According to DFT (r2SCAN), tetragonal Ti5NbGa4 (P4/mmm, No. 123) has a N(E_F) of 0.56 per eV per atom.

At the DFT (r2SCAN) level, rhombohedral Li2SrCu2As2 (R-3m, No. 166) shows a N(E_F) of 0.11 per eV per atom.